DFT results

Calculations on the (10-10) facet of CoScGe in #189 (22.0 Å thick layer) with DFT-HSE06 yield a work function φ of 3.52 eV.
Calculations on PtPdTi10 in #12 with EAM (force field) yield a bulk modulus K of 129 GPa.
Calculations on neutral vanadium on the Nb site (site 1 of 2) in V3Nb2TiN6 in #1 (36-atom simulation cell, with respect to the elemental phases) with DFT-HSE06 (remark: doubtful: it includes the strain energy of another functional's geometry) yield a formation energy of 0.23 eV.
With DFT-r2SCAN, we obtain for Sb substituting for Ni in L12 Ni3Ge in Pm-3m (4.17% Sb) a density of electronic states g(E) within roughly 0.4 eV on either side of the Fermi level of 0.616 states/eV per atom.
Calculations on the (001) facet of ZrSrO3 in #15 (11.1 Å thick layer) with DFT-HSE06 yield a conduction band minimum below the vacuum level of 1.41 eV.
Calculations on a neutral Sn vacancy (next to 5 S and 1 Se) in a sheet of Sn2PtS5Se (27-atom cell) with DFT (LDA) yield a conduction band minimum below the vacuum level of 5.74 eV.
With BEEF-vdW, we obtain for the (10-10) facet of SnCdCl6 in #148 (9.0 Å thick layer) (remark: doubtful: it includes the strain energy of another functional's geometry) an E_surf of 0.17 J m⁻².
Calculations on Ti substituting for Pd in pyrite-type PdN2 in Pa-3 (1 in 16) with MACE-MPA-0 (machine-learned potential) (remark: doubtful) yield a substitution energy of -3.11 eV.
Calculations on the (110) surface of Pd4Cu in I4/mmm (5.8 Å film) with DFT-r2SCAN yield an E_surf of 1.76 J m⁻².
Calculations on a neutral Te monovacancy (V_Te) (site 1 of 3) in a sheet of ordered MoSe0.5Te1.5 (36-atom simulation cell, with respect to the elemental phases) with DFT-HSE06 (remark: doubtful: it includes the strain energy of another functional's geometry) yield a formation energy of 2.53 eV.
Calculations on a neutral N monovacancy (V_N) (next to 2 Al and 4 Sc) in Al2Sc3YN6 in #12 (36-atom simulation cell, with respect to the elemental phases) with SevenNet-l3i5 (machine-learned potential) yield a formation energy of 3.12 eV.
With DFT-HSE06, we obtain for CdCu2SiO4 in #31 a calculated VBM–CBM gap of 0.99 eV.
Calculations on the (100) surface of Ba2CoB2O6 in C2/m (12.5 Å film) with DFT-HSE06 (remark: not the ground state) yield an E_surf of 0.63 J m⁻².
With HISS, we obtain for Ir2Cu3 in R-3m a calculated VBM–CBM gap of 0.00 eV.
Calculations on the (001) facet of CdNaRbO2 in #15 (9.6 Å thick layer) with DFT-HSE06 yield an E_surf of 0.45 J m⁻².
Calculations on a neutral Sn vacancy in CaYPt4Sn2 in P-6m2 (32-atom cell) with DFT-PBEsol yield a density of electronic states g(E) within roughly 0.4 eV on either side of the Fermi level of 0.483 states/eV per atom.